1. V$_2$SiO$_5$ (I4$_1$/amd, #141), -4.5% uniaxial deformation along [001]: r²SCAN volume 10.9 Å³ per atom
2. Ru$_4$ZrHf$_3$Sb$_4$ (P$\bar{4}$3m, #215): r²SCAN+SOC volume 20.7 Å³ per atom
3. Li$_2$K$_2$SeTe (P4mm, #99), -2.4% uniaxial deformation along [110]: mBEEF volume 26.7 Å³ per atom
4. FeRuHfSi (Imm2, #44): GGA-PBEsol volume 13.5 Å³ per atom
5. Ni$_2$Ge (P6$_3$/mmc, #194), under biaxial strain of -0.5% in the (11$\bar{2}$0) plane: GGA-PBEsol volume 11.4 Å³ per atom
6. In$_3$Pd$_2$ (P$\bar{3}$m1, #164), -1.2% uniaxial deformation along [0001]: HSE volume 19.9 Å³ per atom
7. ordered Mg$_{0.5}$Zn$_{0.5}$Se (R3m, #160): GAM volume 26.2 Å³ per atom
8. PdNaCsH$_2$ (I4mm, #107), under biaxial strain of +0.75% in the (001) plane: GGA-PBEsol volume 21.8 Å³ per atom